| formula | functional | remark | O-H distance in the transition state (breaking bond) [Å] | H-Cl distance in the transition state (forming bond) [Å] | magnitude of the transition state's imaginary frequency (rigid slab) [cm-1] | net Bader charge on the adsorbate in the transition state [e] | zero-point correction to the forward barrier [eV] |
|---|---|---|---|---|---|---|---|
| HCOOH* + Cl* -> HCOO* + HCl* on W (110) | rev-vdW-DF2 | a lower path, on which other bonds change too, may exist | 2.09 | 1.32 | 154 | -1.39 | -0.12 |
| HCOOH* + Cl* -> HCOO* + HCl* on Co (0001) | rev-vdW-DF2 | - | 2.76 | 1.30 | 181 | -0.66 | -0.12 |